With PET-OMAD-S (machine-learned potential), we obtain for tetragonal Zr2V4TaMoGe4 [I4mm] an elastic constant C11 of 351.4 GPa, an elastic constant C12 of 43.77 GPa, an elastic constant C13 of 101.3 GPa, an elastic constant C33 of 326.7 GPa and an elastic constant C44 of 82.50 GPa. With PET-OMAD-S (machine-learned potential), we obtain for tetragonal Pb4SnS3Se2 [I4/mmm] a volume of 26.4 Å³ per atom. Calculations on trigonal CaPdPO6 [P312] with HSE06 hybrid DFT yield a lowest optical phonon at the zone centre (negative if imaginary) of 185.7 cm⁻¹. With r2SCAN+D3(BJ), we obtain for monoclinic C7H6Cl4N2O2 [Cc] (at p = 4 GPa) a computed smallest direct gap of 2.908 eV. Calculations on orthorhombic Ca3Mg intermetallic [Cmcm] (uniaxial strain ∥ [001]: -0.75%) with r2SCAN meta-GGA (remark: doubtful) yield an energy relative to the unstrained cell of -0.007 meV/atom. Calculations on tetragonal Ga2S2Te [I41md] (+1% strain along the [100] axis, no transverse cell relaxation) with HSE06 hybrid DFT yield a computed smallest direct gap of 3.178 eV, an energy relative to the unstrained cell of 0.219 meV/atom and a uniaxial stress, positive in tension of 0.489 GPa. Calculations on tetragonal TaAsSe [P4/nmm] with MACE-MPA-0 (machine-learned potential) yield an energy of formation of -0.32 eV per atom. With HSE06 hybrid DFT, we obtain for theta-Al2Cu (remark: doubtful: the k-mesh, or the interpolation on it, may be too coarse) a density of states within about 0.2 eV of the Fermi level of 0.280 states/eV per atom.